{"compound": "β-Si3N4(0001) with NH2 and NH coverages of 6.0 and 6.0 nm⁻²", "system": "band of the Hf-N stretch of NH2 bonded to Hf (mixed with the rock of CH3 bonded to N; 2 modes per cell) at the reacting site before the step N-Hf(NH2)(NMe2)2* + NH3 → N-Hf(NH2)2(NMe2)* + HNMe2 (earlier: Hf(NMe2)4 binds at N-H and loses NMe2 as HNMe2, then NH3 replaces the grafted group's NMe2 with NH2, releasing HNMe2), supercell cross-section 1.5 nm²", "method": "rev-vdW-DF2", "remark": "such values missed their lab check in r2SCAN+rVV10; less sure, as it couples to atoms that were held", "intensity-weighted band center in the harmonic approximation [cm^-1]": 511}
{"compound": "calcium and titanium co-doped AlN, hexagonal BN-like polymorph with planarity enforced, 16.7% and 16.7% of cation sites respectively", "system": "pinned to the wurtzite polymorph's (0001) surface mesh, biaxial in-plane strain of -3%, cation disorder from a single Al32Ca8Ti8N48 SQS", "method": "r2SCAN meta-GGA", "remark": "not checked against measurements", "energy relative to the wz film [meV per formula unit]": 535.9}
{"compound": "bare Al(111)", "system": "reaction WF5* → WF4* + F* (further dissociation; following WF6 → WF5* + F*; the grafted W is bonded to four Al of the surface), 1.10 nm² cell", "method": "r2SCAN+rVV10", "remark": "not checked against measurements; the initial surface has a lower form; the starting surface has a lower form", "ΔE_rxn [eV]": -0.42}
{"compound": "a-SiCN:H (21 at.% H, Si46N32C26H28)", "system": "reaction Si-C + H2 → Si-H + H-C of one molecule with one Si-C bond, representative scissile bond of 1.91 Å, attacked Si center bearing 2 N and 2 C, departing C bearing 1 H and 3 Si, angled 97°, 112° and 127° from that bond", "method": "rev-vdW-DF2 on r2SCAN+rVV10 geometries", "remark": "barely checked against measurements; the glass is a bond-switching model; other bonds change too; this glass's gap and easiest reactions may be those of defects; probably about 0.2 eV too low, to judge by coupled cluster on molecules", "energy of the activated complex relative to the free gas and the bare glass [eV]": 2.72, "E_TS − E(lowest state of the molecule beside the bond) [eV]": 2.79}